## amorphous Ta2O5 with 4.7 OH/nm², reaction O-[C3H9Si]* + Ru(EtCp)2 → O-Ru(EtCp)* + [C3H9Si]EtCp (Ru(EtCp)2 = bis(ethylcyclopentadienyl)ruthenium) at a full inhibitor layer of (dimethylamino)trimethylsilane (bound by SiMe3(NMe2) + H* → SiC3H9* + C2H7N; 3.9 per nm²), simulation cell cross-section 1.27 nm²
ωB97M-V//r2SCAN+rVV10 results
remark: not checked against measurements; crowded by its periodic images; from a constrained structure, not a true saddle; one patch of a glass that a learned potential made; the slab has a lower form
activation barrier from the adsorbed state: 6.64 eV

## gaseous TeOF3⁺, triplet, cation of: trifluorooxotellurium
ωB97M-V//ωB97X-D3(BJ) results
remark: a ground state's spin is unsure
electronic energy of the singlet state with respect to the triplet state: 0.01 eV

## amorphous ZrO2 between TiN(001) electrodes with 5.2 more O per nm², Zr atom (bonded to 7 O at 1.99 to 2.79 Å; bonded to the added O; 3.6 Å into the amorphous ZrO2 from the electrode's outer plane) at interstitial O (1.7 Å into the amorphous ZrO2 from the electrode's outer plane) in a stack
r²SCAN results
remark: one small model of the interface; includes a wider rearrangement of the stack; atoms move off their sites
ground-state Bader charge of Zr: 2.66 e
occupancy gain of the atom carrying the core hole (states within about ±1 eV of E_F): 0.18

## SiCl4 + SiF2 → SiCl3SiClF2 (insertion, gas phase)
ωB97M-V//ωB97X-D3(BJ) results
remark: this method missed its lab check on activation energies
Δ‡H at 298 K (singlet PES, referenced to separated reactants): 76.8 kJ mol⁻¹

## InP (No. 216), H interstitial at the (111) ISF, charge q = +1, vs. its ground-state bulk site on the polar fault's lower-energy side
r2SCAN (VASP) results
remark: not checked against measurements; uncertain by about 0.005 eV from the potential step across the fault
relative defect energy ΔE at a site neighbouring 1 P, 4.9 Å from the fault mid-plane on the anion-face side: 0.043 eV
relative energy of the site coordinated by 1 P, 5.4 Å from the fault centre towards the cation-terminated face: -0.038 eV
relative energy of the site coordinated by 1 P, 12.3 Å from the fault centre towards the cation-terminated face: 0.000 eV
relative energy of the site coordinated by 1 P, 12.7 Å from the fault centre towards the cation-terminated face: 0.259 eV

## zinc-blende GaP (No. 216), P monovacancy (V_P), q = +2, S = 1/2, approximately C_3v symmetry
HSE06 results
remark: this charge is never the stable one
total spin population on the Ga atoms: 0.78 electrons
total spin population on the P atoms: 0.21 electrons

## 3C-SiC (No. 216), Zr incorporated on the C sublattice (Zr_C)
HSE06 results
shortest Zr–C bond length, q = +1: 2.33 Å
displacement of Zr from the lattice site in charge state +1: 0.98 Å
shortest Zr–Si bond length, q = 0: 2.34 Å
displacement of Zr from the lattice site in charge state 0: 1.01 Å

## missing O atom near the interface of amorphous HfO2 with amorphous InGaZnO4, 4.0 Å into a-InGaZnO4 from interface 1, 3 Ga neighbors, E_F = E_VBM(a-InGaZnO4), O2 molecule reference
r²SCAN results
remark: one site in one model; includes a wider rearrangement of the stack; not converged with the cell's size; a lower structure may be missing; not checked against measurements
E_f (q = +2): 0.37 eV

## cyclo[CH(SiCl)CHCHCHCH]* ⟶ (Cp)* + SiCl* on CoSi(100) with mixed Co/Si termination
harmonic transition-state theory on r2SCAN+rVV10//rev-vdW-DF2 results
remark: the same calculation in rev-vdW-DF2 missed its lab check on barriers; the slab's lower magnetic state isn't used
decadic logarithm of the forward rate coefficient in s⁻¹ at 200 °C: 5.0
decadic logarithm of the forward rate coefficient in s⁻¹ at 300 °C: 6.4
decadic logarithm of the forward rate coefficient in s⁻¹ at 400 °C: 7.5
log10 k_b (s⁻¹ per site, unit coverages) at 300 °C: 8.7

## AuLuGe (No. 186), r2SCAN lattice parameters and atomic positions
r2SCAN + SOC + Boltzmann transport with a constant mean free path results
remark: the same calculation in r2SCAN missed its lab check; the mean Hall coefficient's sign depends on the scattering that is assumed
ordinary low-field Hall coefficient R_H for B ∥ a at 295 K (negative for electrons): -106 ×10⁻¹⁰ m³/C
ordinary Hall coefficient R_0 in the low-field limit (T = 295 K, H ∥ c, negative for electrons): -11.3 ×10⁻¹⁰ m³/C
ordinary R_H at 295 K (low-field limit, directional average, negative if electron-like): -74.4 ×10⁻¹⁰ m³/C

## formation of Al* and CH3CH(CH2)CH3* from Al(CH3CH(CH2)CH3)* over the Al-terminated (110) facet of Al3Ti
r2SCAN+rVV10//rev-vdW-DF2 results
remark: this method puts whole depositions too far uphill
reaction energy with each species adsorbed separately: 0.63 eV

## GaF3 (01-12) facet at its site of sixfold coordination, ligand transfer F* + AlCl(CH3)2 → Cl* + AlF(CH3)2, which hands Cl to a top Ga atom (originally bonded to 6 F), 2.01 nm^2 surface supercell
transition-state theory on rev-vdW-DF2//r2SCAN+rVV10 results
remark: r2SCAN+rVV10 missed its lab check on barriers; a higher saddle may lie on the way; a lower path may exist; the products lie above the transition state
log₁₀ k at 150 °C (k in s⁻¹, from the initial state): 1.9
log₁₀ k at 250 °C (k in s⁻¹, from the initial state): 3.9
log₁₀ k at 350 °C (k in s⁻¹, from the initial state): 5.3

## gaseous Mo2Cl10, from the crystal with space group Pnma, 4 formula units per primitive cell
r2SCAN on an unrelaxed geometry taken from a crystal results
energy of the broken-symmetry S = 0 state relative to the S = 1 state: 0.0 kJ/mol
energy of the S = 0 state relative to the S = 1 state: 72 kJ/mol
energy of the S = 2 state relative to the S = 1 state: 174 kJ/mol
energy of the S = 3 state relative to the S = 1 state: 347 kJ/mol

## gas-phase reaction GaH2(NHtBu) → GaH + tBuNH2
ωB97M(2)//PBE0-D3(BJ) results
remark: not checked against measurements
single-step barrier height in enthalpy at 298 K: 252.0 kJ mol⁻¹

## aqueous cleavage of the Si-Si bond of Si(OH)-Si across the dimer of a nine-atom cage cut from Si(100) and capped with H (a cluster model of silicon) by HF, with 3 extra explicit water molecules and 1 M etchant, via an associative route
LC-ωPBE-D3(BJ)/SMD//B3LYP-D4 results
remark: this method missed its lab check
ΔG of the reactant complex vs. separated reactants (25 °C): 18.3 kJ mol⁻¹
ΔG of the first intermediate (adduct) vs. separated reactants at 25 °C: 60.3 kJ mol⁻¹
Gibbs free energy ΔG at 25 °C of the second transition state, in which the Si–Si bond breaks, referenced to infinitely separated reactants: 77.4 kJ mol⁻¹
Gibbs free energy of the second intermediate (bond cleaved, new group on the central atom) relative to the separated reactants at 25 °C: 66.8 kJ mol⁻¹
ΔG(TS3, 2 H transfers) vs. separated reactants at 25 °C: 62.7 kJ mol⁻¹
Gibbs free energy of the product complex relative to the separated reactants at 25 °C: -73.4 kJ mol⁻¹

## free-standing θ-Al2O3(001) slab (C2/m) with 3 cation layers, Miller indices referred to a 11.8 × 2.9 × 5.6 Å cell, clean surface
one-shot HSE06 on r2SCAN+rVV10 orbitals and geometries results
remark: this method missed its lab check; the k-mesh can miss a band edge
ionization energy from the bulk VBM at the surface with the higher vacuum level: 9.20 eV
IE from the bulk valence band edge (lower-E_vac face): 8.56 eV

## reaction Ru(Me-amd)2(CO)* → Ru(Me-amd)2* + CO* on Ru(10-15), Me-amd: N,N'-dimethylacetamidinate
optB88-vdW//rev-vdW-DF2 results
remark: this method puts whole depositions too far uphill
reaction energy with each species adsorbed separately: -0.26 eV

## CoCl2⁻ formation through loss of neutral AsH3 in DEA to gaseous CoCl2(AsH3)
CCSD(T)//ωB97X-D3(BJ) results
remark: not checked against measurements
E_th (thermochemical, 0 K): -1.96 eV

## SiMe3(NEt2) adsorbed on hydroxylated monoclinic HfO2(-111), with 2.3 terminal OH and 2.3 bridging OH per nm², adsorbed as the whole molecule, 0.76 per square nanometre
r2SCAN+rVV10 results
remark: not checked against measurements
energy of adsorption, negative when adsorption is favorable: -1.07 eV

## t-Hf0.5Zr0.5O2:Pb (P42/nmc) with 9.38% Pb on the cation sublattice and 4.69% charge-compensating V_O on the O sublattice, zero pressure, one Zr15Hf14Pb3O61 SQS
r2SCAN+rVV10 results
remark: the tetragonal cell is distorted, and is tetragonal only on average
V/N_cation: 34.18 Å^3

## the gas-phase ion-pair formation e⁻ + InH3(py) → InH3⁻ + pyridine⁺ + e⁻, py: pyridine
CCSD(T)//ωB97X-D3(BJ) results
remark: not checked against measurements
E_th (thermochemical, 0 K): 9.49 eV

## POF3* → PF3* + O* on Rh(111)
rev-vdW-DF2 results
remark: this method missed its lab check
transition-state energy relative to the adsorbed reactant: 0.11 eV
apparent activation energy relative to the gas-phase reactant: -0.38 eV

## polar orthorhombic (Pca21) HfO2 with Ca on 3.12% of the cation sites and compensating vacancies on 1.56% of the O sites, Hf31CaO63 SQS supercell, one configuration, matched to the polar phase's (001) plane at 0% biaxial strain, own lowest-energy orientation
HSE06 on r2SCAN+rVV10 geometries results
remark: not checked against measurements
offset of the highest occupied level from that of the polar Pca2_1 film, aligned at the anions: 0.00 eV
conduction-band-minimum shift from the polar Pca21 film's value, anion-aligned: 0.00 eV

## substoichiometric polar Pca2_1 HfO2 with uncompensated oxygen vacancies occupying 3.12% of the O sublattice, epitaxial (111) film, in-plane biaxial strain of -2%, Hf32O62 supercell
HSE06 on r2SCAN+rVV10 geometries results
remark: not checked against measurements
computed bandgap energy (counting any defect levels): 2.3 eV